{"formula": "aqueous [Ru(NO3)2(OH)(H2O)3] complex", "case": "octahedral, doublet, ligand bound by 2 O; ligand, in any protonation state: nitrate", "xc": "ωB97M-V/SMD//B3LYP-D4 with no outer waters", "intrinsic atomic orbital charge on Ru [e]": 1.32, "mean intrinsic atomic orbital charge per NO3 ligand [e]": -0.70, "mean intrinsic atomic orbital charge per water ligand [e]": 0.18, "intrinsic atomic orbital charge on the hydroxide ligand [e]": -0.46, "intrinsic atomic orbital charge on the most positive H [e]": 0.449, "spin population on Ru": 0.84}
{"formula": "aqueous [Ru(C10H13N2O8)(H2O)] complex", "case": "octahedral, doublet, ligand bound by 2 amine N and 3 carboxyl O, protonated at carboxyl O; ligand, in any protonation state: ethylenediaminetetraacetate", "xc": "ωB97M-V/SMD//B3LYP-D4 with no outer waters", "intrinsic atomic orbital charge on Ru [e]": 1.23, "intrinsic atomic orbital charge on the ethylenediaminetetraacetate ligand [e]": -1.34, "intrinsic atomic orbital charge on the water ligand [e]": 0.11, "intrinsic atomic orbital charge on the most positive H [e]": 0.439, "spin population on Ru": 0.91}